DFT results

Al [Fm-3m], cleavage fracture on a (111) plane decorated with Zr_Al substitutional defects, Zr coverage 3.63 atoms nm⁻² or 1 per 4 primitive 1×1 cells of the plane, no net cell charge, cut through a 2.30 Å interlayer gap, Zr embedded in the bulk before separation
functional: r2SCAN
remark: estimated from the stress that remains
out-of-plane expansion at the sheet: 0.25 Å